DFT results

formula; space group; system; theory; hole effective mass (harmonic mean over directions) [m_0]; strain energy [meV atom⁻¹]; mean in-plane stress σ_∥ (positive = tensile) [GPa]
C6I6; P2_1/c, no. 14; -2.25% biaxial (001) strain at constant perpendicular cell length; rVV10; 1.054; 3.891; -1.217